Simulation summary

Calculations on Ba2Fe2OS2F2 (I4/mmm) with PBEsol yield a formation energy of -2.03 eV/atom.
Calculations on WTi2VS8 (Cmm2) with r²SCAN+rVV10 (remark: doubtful: it includes the strain energy of another functional's geometry) yield a formation energy of -1.09 eV/atom.